First-principles data

At the HSE06 level, Li substituting for Na in CsNa2H3 [Immm] (1 in 18) shows a ΔE_sub of -0.18 eV.

At the AM05 level, a substitutional Sc impurity at the Zr site in Pd₉Zr₂Ge [No. 123] (sublattice concentration 1/4) (remark: doubtful: it includes the strain energy of another functional's geometry) shows a ΔE_sub of -0.24 eV.

At the LDA level, a substitutional Ru impurity at the Sb site in Sb₂Se₂Te [No. 166] (sublattice concentration 1/14) (remark: doubtful: it includes the strain energy of another functional's geometry) shows a ΔE_sub of 0.47 eV.

At the r2SCAN level, a substitutional Mg impurity at the Cr site (4-fold site) in Cr₂Ca₂O₅ [No. 8] (sublattice concentration 1/8) (remark: not the ground state) shows a ΔE_sub of -2.05 eV.

According to r2SCAN, a substitutional Mg impurity at the Zn site in InZnLa [No. 186] (sublattice concentration 1/8) has a ΔE_sub of 0.40 eV.

According to r²SCAN+rVV10, a substitutional Ni impurity at the Zn site in stannite ZnCu₂SiTe₄ [No. 121] (sublattice concentration 1/4) has a ΔE_sub of 0.97 eV.

At the r2SCAN level, a substitutional vanadium impurity at the Ti site in Zn₃Ti₃N [No. 227] (sublattice concentration 1/12) shows a ΔE_sub of 0.66 eV.

According to PBEsol, a substitutional Li impurity at the Ga site (site 2 of 3) in Ga₄PdPt₃Ba₂ [No. 21] (sublattice concentration 1/12) has a ΔE_sub of 0.41 eV.

At the HSE06 level, a substitutional Na impurity at the Ca site (20-fold site) in GaNi₂Ca [No. 12] (sublattice concentration 1/9) (remark: doubtful: it includes the strain energy of another functional's geometry) shows a ΔE_sub of 0.91 eV.

At the SevenNet-0 (machine-learned potential) level, a substitutional Zr impurity at the Cu site in Al₃Cu₂ [No. 164] (sublattice concentration 1/18) shows a ΔE_sub of 0.11 eV.

According to HSE06, a substitutional In impurity at the Si site in Ga₃Sc₄Si [No. 25] (sublattice concentration 1/4) has a ΔE_sub of 1.21 eV.

At the HSE06 level, a substitutional Sb impurity at the Sn site in BiSnCu [No. 216] (sublattice concentration 1/8) (remark: doubtful: it includes the strain energy of another functional's geometry) shows a ΔE_sub of 0.17 eV.

According to r2SCAN, Cu substituting for Hg in AgHg2GaTe4 [I-42m] (1 in 8) has a ΔE_sub of 0.42 eV.

At the HSE06 level, a substitutional Bi impurity at the Cu site in chalcopyrite CuBSe₂ [No. 122] (sublattice concentration 1/10) (remark: doubtful: it includes the strain energy of another functional's geometry) shows a ΔE_sub of 4.47 eV.

According to PBEsol, a substitutional Nb impurity at the Ta site in ZnNi₆Ta [No. 123] (sublattice concentration 1/4) has a ΔE_sub of 0.28 eV.

At the r²SCAN+D3(BJ) level, a substitutional F impurity at the O site (4-fold site) in Cu₂CaO₃ [No. 59] (sublattice concentration 1/24) shows a ΔE_sub of -0.81 eV.

According to PBEsol, a substitutional Sb impurity at the Ge site in Ni₃PtGeSi₃ [No. 146] (sublattice concentration 1/4) has a ΔE_sub of 0.15 eV.

At the PET-OMat-S (machine-learned potential) level, a substitutional Sb impurity at the Se site (site 2 of 3) in Ba₆SSe₅ [No. 12] (sublattice concentration 1/20) shows a ΔE_sub of 2.92 eV.

According to rVV10, a substitutional Se impurity at the P site in ZrHfAsP [No. 187] (sublattice concentration 1/8) (remark: doubtful: it includes the strain energy of another functional's geometry) has a ΔE_sub of 0.86 eV.

According to AM05, Te substituting for S in Pd3Sn2S2 [I213] (1 in 8) (remark: doubtful: it includes the strain energy of another functional's geometry) has a ΔE_sub of 0.49 eV.

According to HSE06, Ga substituting for Si in BaSiSe3 [C2/m] (1 in 8) (remark: doubtful: it includes the strain energy of another functional's geometry) has a ΔE_sub of 1.29 eV.

At the MS1 level, Ta substituting for Hf in SrHfIr2Al [I-4m2] (1 in 5) (remark: doubtful: it includes the strain energy of another functional's geometry) shows a ΔE_sub of 0.65 eV.

At the PBEsol level, Si substituting for As (next to 3 Ga and 1 In) in In3GaPAs3 [P3m1] (1 in 12) shows a ΔE_sub of 1.20 eV.

According to rev-vdW-DF2, a substitutional Ge impurity at the Pb site (6-fold site) in shandite-type Pb₂Pd₃Se₂ (sublattice concentration 1/8) (remark: doubtful: it includes the strain energy of another functional's geometry) has a ΔE_sub of 0.57 eV.